Calculated properties

Calculations on the (110) face of Cs4TlCl5 (space group I4) (7.6 Å thick) with DFT-HSE06 yield an electron affinity of 0.75 eV.
Calculations on the (0001) face of Ag3Te (space group P6_3/mmc) (4.7 Å thick) with DFT-r2SCAN yield an electron affinity of 4.03 eV.
Calculations on the (11-20) surface of MgCdSe2 (space group R-3m) (3.9 Å film) with DFT-PBEsol yield an electron affinity of 4.05 eV.
With DFT-HSE06, we obtain for the (010) face of Ga3NPSb (space group Cm) (5.6 Å thick) an electron affinity of 4.28 eV.
With OFR2, we obtain for the (110) face of Ca2Ge3O8 (space group C2/m) (10.3 Å thick) an electron affinity of 3.25 eV.
Calculations on the (11-20) surface of SrMgZn2Si2 (space group P-3m1) (4.2 Å film) with DFT-r2SCAN yield an electron affinity of 3.67 eV.
Calculations on the (10-10) face of CdSn3Se4 (space group R-3m) (3.6 Å thick) with DFT-HSE06 yield an electron affinity of 4.24 eV.
With DFT-PBEsol, we obtain for the (010) face of K2Li3Br5 (space group C2/m) (4.2 Å thick) an electron affinity of 1.99 eV.
With rev-vdW-DF2, we obtain for an atomically thin sheet of bismuth selenide bromide (remark: doubtful) an electron affinity of 4.83 eV.
Calculations on the (010) surface of B4PAs2Sb (space group Cm) (8.5 Å film) with HISS+SOC yield an electron affinity of 4.41 eV.
With DFT-HSE06, we obtain for a (100) film of EuZnSbF (about 8 Å thick, with P for the outermost Sb) an electron affinity of 1.77 eV.
Measurements on ZnTe (cubic, F-43m) find an electron affinity of 3.53 eV (298 K). Calculations on an atomically thin sheet of zinc telluride (space group R-3m) (2-layer) with r2SCAN+D3(BJ) yield an electron affinity of 3.90 eV.
With DFT-HSE06, we obtain for the (100) surface of Cd5STe4 (space group I-4m2) (4.5 Å film) an electron affinity of 3.41 eV.
Calculations on the (110) surface of RaF2 (space group Fm-3m) (11.2 Å film) with HSEsol yield an electron affinity of 0.70 eV.
Calculations on the (11-20) face of ZnAlAsS (space group R3m) (7.8 Å thick) with N12 yield an electron affinity of 3.31 eV.
Calculations on the (010) surface of La4Br5Cl (space group C2/m) (4.0 Å film) with DFT-PBEsol yield an electron affinity of 2.35 eV.
Calculations on the (101) surface of CaWO4 (space group I41/a) (14.2 Å film) with HLE17 yield an electron affinity of 3.67 eV.
Calculations on an atomically thin sheet of Ta2W2O11 (space group R-3m) (2-layer) with DFT-PBEsol yield an electron affinity of 5.99 eV.
In experiments on ZnSe (F-43m), the electron affinity is 4.09 eV (300 K). With DFT-HSE06, we obtain for the (11-20) face of zinc monoselenide (space group R3m) (9.9 Å thick) an electron affinity of 3.45 eV.
With DFT-HSE06, we obtain for the (001) surface of Na2HgF4 (space group C2/m) (10.2 Å film) an electron affinity of 3.43 eV.
Calculations on the (010) face of YAgSnTe3 (space group P2_1/m) (8.5 Å thick) with DFT-PBEsol yield an electron affinity of 4.33 eV.
With DFT-PBEsol, we obtain for the (11-20) surface of InAl3P2Sb2 (space group P3m1) (4.2 Å film) an electron affinity of 3.78 eV.
Calculations on the (10-10) face of NaTl2CrCl6 (space group P-3m1) (6.0 Å thick) with r2SCAN+SOC yield an electron affinity of 4.11 eV.
With DFT-r2SCAN, we obtain for the (11-20) face of MgCd2Se2Te (space group P3m1) (6.6 Å thick) an electron affinity of 3.63 eV.